fluorine-on-oxygen substitutional defect in InGaZnO4 (amorphous, 3 K/ps cooling), at an O site originally bonded to Ga at 1.90 Å, Zn at 1.92 Å, Zn at 2.01 Å, In at 2.30 Å
functional: HSE06 (relaxed in HSE06)
remark: a learned potential made the glass; not checked against measurements; one site in one model; includes a lasting rearrangement of the glass
Fermi level, counted upwards from the conduction band minimum, at which the ion takes two electrons and parts into a neutral O vacancy and a distant ion (charge +1): 0.52 eV

F on O's site in amorphous In-Ga oxide (In:Ga = 1:5), at an O site originally bonded to Ga at 1.80 Å, Ga at 1.85 Å, Ga at 1.95 Å
functional: DD-PBE0
remark: a learned potential made the glass; not checked against measurements; one site in one model
Fermi level, counted upwards from the conduction band minimum, at which the ion takes two electrons and parts into a neutral O vacancy and a distant ion (charge +1): -0.54 eV

Cl on O's site in amorphous In-Ga-Zn oxide (In:Ga:Zn = 5:1:6), at an O site originally bonded to Zn at 1.94 Å, Zn at 1.97 Å, Zn at 2.03 Å, In at 2.10 Å
functional: HISS
remark: a learned potential made the glass; not checked against measurements; one site in one model; includes a lasting rearrangement of the glass
Fermi level, counted upwards from the conduction band minimum, at which the ion takes two electrons and parts into a neutral O vacancy and a distant ion (charge +1): 0.77 eV

F on O's site in amorphous Ga-Zn oxide (Ga:Zn = 1:2), at an O site originally bonded to Ga at 1.82 Å, Zn at 1.92 Å, Zn at 1.99 Å
functional: HSE06 (relaxed in HSE06)
remark: a learned potential made the glass; not checked against measurements; one site in one model
Fermi level, counted upwards from the conduction band minimum, at which the ion takes two electrons and parts into a neutral O vacancy and a distant ion (charge +1): 0.26 eV